optB86b-vdW gives a stack of two antiparallel HfS₂ monolayers slipping from the AbC AcB to the AbC BaC stacking sequence (layers pressed together at 1 GPa, registry given from bottom to top, anions as capital letters) (remark: not checked against measurements; sensitive to the choice of valence shells) a sliding barrier of 17.14 meV per unit cell, a sliding barrier per area of 1.517 meV/Å² and a peak interlayer shear stress of 365 MPa.
rev-vdW-DF2 predicts that a stack of two antiparallel PtSe₂ monolayers slipping from the AbC AcB to the AbC BaC stacking sequence (layers pressed together at 1 GPa, registry given from bottom to top, anions as capital letters) (remark: not checked against measurements; sensitive to the choice of valence shells) has a sliding barrier of 41.06 meV per unit cell, a sliding barrier per area of 3.440 meV/Å² and a peak interlayer shear stress of 809 MPa.
r²SCAN+rVV10 predicts that an antiparallel bilayer of HfSe2 on GaSe sliding from AbbA BaC to AbbA CbA stacking (sites lettered from the bottom, anions in capitals, strained to a common lattice) (remark: not checked against measurements) has a sliding barrier (out of AbbA CbA stacking) of 20.42 meV per unit cell, a sliding barrier per area (out of AbbA CbA stacking) of 1.677 meV/Å² and a sliding barrier (out of AbbA BaC stacking) of 8.47 meV per unit cell.
rev-vdW-DF2 gives a stack of two antiparallel SnSe₂ monolayers slipping from the AbC AcB to the AbC BaC stacking sequence (layers pressed together at 2 GPa, registry given from bottom to top, anions as capital letters) (remark: not checked against measurements; sensitive to the choice of valence shells) a sliding barrier of 50.04 meV per unit cell, a sliding barrier per area of 3.922 meV/Å² and a peak interlayer shear stress of 884 MPa.